| Compound | Space group | Theory | Shear modulus (Hill average) [GPa] | Young's modulus (Hill average) [GPa] | Poisson's ratio (Hill average) | Longitudinal speed of sound in a polycrystal [km/s] | Transverse speed of sound in a polycrystal [km/s] | Elastic Debye temperature [K] |
|---|---|---|---|---|---|---|---|---|
| Mg1 S1 Sc3 | Cmmm | MACE-MPA-0 (machine-learned potential) | 32.78 | 84.26 | 0.285 | 6.243 | 3.423 | 401.3 |